{"compound": "rhombohedral Hf₂W₃Pt intermetallic", "space_group": "R-3m", "method": "PET-OMat-S (machine-learned potential)", "formation energy [eV per atom]": -0.29}
{"compound": "tetragonal W₄GeSi₇", "space_group": "P4mm", "method": "MS-PBEl", "formation energy [eV per atom]": -0.23}
{"compound": "Ge2Sn3", "space_group": "R3m", "method": "r²SCAN", "lattice constant a [Å]": 4.404, "lattice constant c [Å]": 53.84, "density [g/cm³]": 5.525, "mean distance to the nearest neighbour [Å]": 2.658, "shortest distance from Sn to its first shell of neighbours [Å]": 2.645, "longest distance from Sn to its first shell of neighbours [Å]": 2.853}
{"compound": "LaBrI2", "space_group": "Cmcm", "method": "HSE06+D3", "calculated band gap [eV]": 3.34}
{"compound": "CaYAsS", "space_group": "R3m", "method": "HLE16", "hole mass (harmonic mean over directions) [m_e]": 0.524}
{"compound": "tetragonal zirconium monotelluride", "space_group": "P4/nmm", "system": "+2.4% biaxial strain in the (001) plane, other dimensions held", "method": "rVV10", "energy relative to the unstrained cell [meV/atom]": 17.78, "mean in-plane stress, positive in tension [GPa]": 4.336}
{"compound": "tetragonal CuTaGeSi", "space_group": "P4/nmm", "method": "GGA-PBEsol", "density of states within about 0.2 eV of the Fermi level [states/eV per atom]": 0.231, "shear modulus (Hill average) [GPa]": 93.90, "Young's modulus (Hill average) [GPa]": 238.4, "elastic constant C11 [GPa]": 282.3, "elastic constant C12 [GPa]": 132.9, "elastic constant C13 [GPa]": 115.7}
{"compound": "monoclinic sodium hydrogen sulfide", "space_group": "P2₁/m", "method": "r²SCAN", "static dielectric constant": 7.3}
{"compound": "AlB2-type TiB2", "space_group": "P6/mmm", "method": "rSCAN", "formation energy [eV per atom]": -1.13, "experiment": "formation enthalpy = -323.84 kJ/mol, or -1.1188 eV/atom (AlB2 type, 298 K)"}
{"compound": "monoclinic H₄CrO₂Br₂", "space_group": "C2/m", "method": "HLE16", "remark": "doubtful", "hole mass (harmonic mean over directions) [m_e]": 2.840}
{"compound": "monoclinic magnesium manganese iodide (Mg₂MnI₆)", "space_group": "C2/m", "method": "rVV10", "formation energy [eV per atom]": -1.18}
{"compound": "monoclinic Cd₂Zn₂STe₃", "space_group": "C2", "method": "r2SCAN+D4+SOC", "formation energy [eV per atom]": -0.61}
{"compound": "TaW", "space_group": "Cmmm", "method": "PET-OMAD-S (machine-learned potential)", "volume [Å³ per atom]": 16.5}
{"compound": "Ga2Al4PNAs4", "space_group": "Cm", "method": "HSE", "calculated band gap [eV]": 1.07}
{"compound": "monoclinic barium copper cadmium sulfide (Ba₂Cu₂Cd₂S₅)", "space_group": "C2/m", "system": "+2% uniaxial strain along [001]", "method": "r²SCAN", "longest distance from Cu to its first shell of neighbours [Å]": 2.306, "mean transverse strain [%]": -0.455}
{"compound": "tetragonal HfV₅W₂ intermetallic", "space_group": "I4/mmm", "method": "HSE", "calculated band gap [eV]": 0.00}
{"compound": "tetragonal HfAu₄ intermetallic", "space_group": "I4/m", "system": "+1% uniaxial strain along [001]", "method": "GGA-PBEsol", "calculated band gap [eV]": 0.00}
{"compound": "BaPdCuGa", "space_group": "R3m", "system": "+3% biaxial strain in the (0001) plane, other dimensions held", "method": "r2SCAN+SOC", "density of states within about 0.2 eV of the Fermi level [states/eV per atom]": 0.564, "mean Fermi velocity [10⁵ m/s]": 5.318, "energy relative to the unstrained cell [meV/atom]": 21.11, "mean in-plane stress, positive in tension [GPa]": 4.617}
{"compound": "orthorhombic Lu₂S₂BrI", "space_group": "Pmm2", "method": "r2SCAN+D3(BJ)", "electron effective mass [electron masses]": 0.59}
{"compound": "wurtzite AlP", "space_group": "P63mc", "system": "-0.8% biaxial strain in the (0001) plane", "method": "GGA-PBEsol", "remark": "without LO-TO splitting", "highest zone-center phonon [cm⁻¹]": 441}
{"compound": "trigonal chromium cadmium indium fluoride (CrCdInF₆)", "space_group": "P312", "method": "PBEsol+DMFT", "largest lasting moment of a d shell in the paramagnet [μB]": 2.935, "largest instantaneous moment of a d shell [μB]": 3.018}
{"compound": "orthorhombic scandium aluminum nitride (ScAl₃N₄)", "space_group": "Amm2", "system": "at 8 GPa", "method": "DD-PBE0", "calculated smallest direct gap [eV]": 4.683}
{"compound": "HfZrCS", "space_group": "P-6m2", "method": "r²SCAN", "formation energy [eV per atom]": -1.56}
{"compound": "monoclinic barium calcium niobium selenide (Ba₂CaNbSe₆)", "space_group": "C2/m", "method": "r²SCAN", "mean distance from the Se site to its first shell of neighbours [Å]": 2.574}
{"compound": "tetragonal Al₂Se₂Te", "space_group": "I4₁md", "method": "r²SCAN", "volume [Å³ per atom]": 29.0}
{"compound": "monoclinic Ga₃Zn₃SbAs₂S₃", "space_group": "Cm", "method": "r²SCAN", "mean distance from As to its 4 nearest neighbours [Å]": 2.417, "mean distance from Sb to its 4 nearest neighbours [Å]": 2.567}
{"compound": "rhombohedral Ag₈SF₆", "space_group": "R-3", "system": "+1.5% biaxial strain in the (10-10) plane", "method": "r2SCANh+SOC", "calculated band gap [eV]": 0.97}
{"compound": "triclinic potassium zinc fluoride (K₃ZnF₆)", "space_group": "P-1", "system": "+1.5% biaxial strain in the (001) plane", "method": "HSE", "volume [Å³ per atom]": 17.0}
{"compound": "rhombohedral strontium tin telluride (Sr₄SnTe₅)", "space_group": "R-3m", "method": "BLYP", "electron effective mass [electron masses]": 0.29}
{"compound": "rhombohedral AgSiP", "space_group": "R3m", "method": "r²SCAN", "lattice constant a [Å]": 3.477, "lattice constant c [Å]": 17.71, "density [g/cm³]": 4.486, "mean distance to the nearest neighbour [Å]": 2.317}
{"compound": "orthorhombic molybdenum trisulphide", "space_group": "Imma", "system": "-2% biaxial strain in the (001) plane", "method": "r²SCAN", "volume [Å³ per atom]": 19.0}
{"compound": "cubic beryllium peroxide", "space_group": "Pa-3", "method": "LMBJ", "electron effective mass [electron masses]": 1.83}